{"formula": "rhodium at the Σ3 (111)[1-10] symmetric tilt grain boundary in fcc copper", "case": "one solute atom per 0.66 nm²", "xc": "r2SCAN", "remark": "this method missed its lab check", "lowest segregation energy, referenced to a substitutional site in bulk Cu (negative values favour segregation) [eV]": 0.04}